LDA gives Cd2Zn8Te3S3Se4 [#6] an average electron effective mass of 0.09 m₀.
r2SCAN+D3(BJ)-ATM gives a (100)-oriented Ta5Nb surface [#10] (8.5 Å film) a DOS(E_F) of 1.284 states/eV per atom.
r2SCAN+D3(BJ) gives a (001)-oriented Ga2Al2GeO8 surface [#12] (15.2 Å film) an electron affinity (EA) of 4.84 eV.
vdW-DF-cx predicts that a two-dimensional (2D) nanosheet of Cd2In2O5 [#164] (2 layers) has an electron affinity (EA) of 7.15 eV.
PET-OMat-S (machine-learned potential) predicts that In2PAs [#166] (remark: without LO-TO splitting) has a highest Γ-point phonon frequency of 180 cm⁻¹.
PBE gives K4Sb2O5 [#38] a mean atomic volume of 21.9 Å^3/atom.
r2SCAN predicts that a two-dimensional (2D) nanosheet of TaS2 (tantalum disulfide) has an a of 3.388 Å and a vertical distance between the top and bottom atoms of 3.023 Å.
LDA predicts that a two-dimensional (2D) nanosheet of W2MoS4Se2 [#8] (2 layers) (remark: doubtful) has a VBM depth below vacuum of 5.83 eV.
LDA gives a two-dimensional (2D) nanosheet of BiSbSe2Te [#160] (2 layers) (remark: doubtful) a VBM depth below vacuum of 4.97 eV.
PBEsol predicts that a (001)-oriented Zr2AlN3 surface [#139] (6.7 Å film) has a density of electronic states g(E) within roughly 0.2 eV on either side of the Fermi level of 0.346 states/eV per atom.
PBE predicts that Mg (magnesium) [#166] has a density of electronic states g(E) within roughly 0.4 eV on either side of the Fermi level of 0.431 states/eV per atom.
PBE gives the Ba_K defect (6-fold site) in K3GaO3 [#12] (1 in 12) a calculated largest gap near E_F of 2.636 eV and a calculated highest occupied to lowest unoccupied eigenvalue gap of 0.000 eV.
r2SCAN+D3(BJ) gives the Si_Al defect in YInScAlO6 [#146] (1 in 4) a calculated largest gap near E_F of 3.454 eV and a calculated highest occupied to lowest unoccupied eigenvalue gap of 0.000 eV.
PBE predicts that Cd3HgTe4 [#215] has a highest zone-center phonon frequency of the computed cell of 138.2 cm⁻¹ and a ΔH_mix relative to HgTe (F-43m) and CdTe (F-43m) of 2.408 meV/atom.
PBE gives a thin film exposing the (001) face of TiO2 (titanium dioxide) (about 9 Å thick) an a of 4.646 Å, an average nearest-neighbor distance of 1.805 Å and a vertical distance between the top and bottom atoms of 7.683 Å.
PBE+D3(BJ) gives ZrMoS4 [#187] an a of 3.335 Å and a unit-cell parameter c of 12.00 Å.
HSE03 gives a two-dimensional (2D) nanosheet of GeYSbTe4 (remark: doubtful: the step to a band edge, which was taken from another method's bands, may not hold here) a workfunction of 3.47 eV.
r2SCAN gives a (11-20)-oriented NiCu2Al surface [#166] (7.8 Å film) a workfunction of 4.45 eV.
LDA gives the (010) surface of MnFe3 [C2/m] (4.8 Å film) (remark: doubtful) a γ_surf of 3.69 J m-2.
LDA gives the Al_Pt (q = 0) defect in B2 PtAl (32-atom cell) a density of electronic states g(E) within roughly 0.4 eV on either side of the Fermi level of 0.310 states/eV per atom.
PBEsol gives a (010)-oriented CoWP surface [#62] (3.8 Å film) a density of electronic states g(E) within roughly 0.2 eV on either side of the Fermi level of 1.055 states/eV per atom.
rev-vdW-DF2 gives a two-dimensional (2D) nanosheet of MoPI [#186] (2 layers) (remark: doubtful) a workfunction of 3.59 eV.
PBEsol predicts that a (10-10)-oriented hexagonal diamond silicon surface (9.9 Å film, hydrogen-capped) has a film thickness t between the outermost non-hydrogen atom centers of 7.672 Å and a d_min (non-H atoms only) of 2.340 Å.
r2SCAN+rVV10 gives Ti substituting for Hf in HfTe2 [Fd-3m] (1 in 16) (remark: doubtful: it includes the strain energy of another functional's geometry) a ΔE_sub of 0.53 eV.